Simulation summary

r2SCAN meta-GGA run on Ga2O3 in the amorphous state, Ga atom (bonded to 5 O; 2.39 Å from the defect) at an O vacancy holding one H (charge -1; as H on metal; the missing O was bonded to 3 Ga; nearest metals Ga at 1.8 Å, Ga at 1.9 Å, Ga at 2.4 Å, Ga at 3.3 Å and Ga at 3.6 Å) (remark: not checked against measurements; a learned potential made the glass; metals trap two of the electrons, and in HSE06 such forms are almost never as stable as charge +1; without the cell's charged background, about 0.2 eV higher per unit of positive charge; with the core hole its sign may differ) finished: Ga 1s BE shift (initial state only) vs. mean Ga BE of the defect-free film = 0.31 eV, defect-induced initial-state shift in the Ga 1s binding energy of the same atom = 0.49 eV
r2SCAN meta-GGA run on amorphous InGaZnO_x (In/Ga/Zn molar ratio 2/2/1), Ga atom (bonded to 6 O; to 5 O without the defect; 3.99 Å from the defect) at interstitial H (charge -1; as H on metal; nearest metals In at 1.8 Å, Ga at 1.9 Å, Zn at 3.3 Å, In at 3.4 Å and In at 3.4 Å) (remark: not checked against measurements; a learned potential made the glass; usually not the lowest form at this charge; includes a lasting rearrangement of the glass; without the cell's charged background, about 0.2 eV higher per unit of positive charge; with the core hole its sign may differ) finished: Ga 1s BE shift (initial state only) vs. mean Ga BE of the defect-free film = -0.51 eV, defect-induced initial-state shift in the Ga 1s binding energy of the same atom = -0.41 eV
r2SCAN meta-GGA run on amorphous gallium zinc oxide with an atomic Ga:Zn ratio of 2:1, Ga atom (bonded to 4 O; 2.77 Å from the defect) at an O vacancy holding one H (charge +1; as H on metal; the missing O was bonded to 2 Ga and 1 Zn; nearest metals Ga at 1.8 Å, Zn at 2.2 Å, Ga at 2.8 Å, Ga at 3.1 Å and Ga at 3.3 Å) (remark: not checked against measurements; a learned potential made the glass; without the cell's charged background, about 0.2 eV higher per unit of positive charge; with the core hole its sign may differ) finished: Ga 1s BE shift (initial state only) vs. mean Ga BE of the defect-free film = 0.88 eV, defect-induced initial-state shift in the Ga 1s binding energy of the same atom = 0.67 eV
r2SCAN meta-GGA run on amorphous In-Ga oxide (In:Ga = 3:1), Ga atom (bonded to 4 O; 3.74 Å from the defect) at interstitial H (charge +1; as a hydroxyl; nearest metals In at 2.5 Å, In at 2.7 Å, In at 2.7 Å, In at 2.9 Å and In at 3.2 Å) (remark: not checked against measurements; a learned potential made the glass; without the cell's charged background, about 0.2 eV higher per unit of positive charge; with the core hole its sign may differ) finished: Ga 1s BE shift (initial state only) vs. mean Ga BE of the defect-free film = -0.01 eV, defect-induced initial-state shift in the Ga 1s binding energy of the same atom = 0.03 eV